formula; system; method; remark; Voronoi spin population of the atom [electrons]
silicon-I; substitutional Ge next to interstitial H (Ge(Si)–H(i)), charge 0, spin 1/2, about C3v symmetry, nucleus: Si with 4 Si at 2.35 to 2.36 Å, 5.75 Å from the atom with the most spin, mean of 3 alike; PBEsol on HSE06 geometries; "this charge is never the stable one; probably depends on the cell's size"; 0.004